Calculations on IrS$_2$Tl (P6$_3$/mmc) with PET-OMat-S (machine-learned potential) yield a cell volume per atom of 21.1 Å3/atom.

With WC, we obtain for c-boron nitride a m$_h$* (harmonic average over directions) of 0.518 m₀.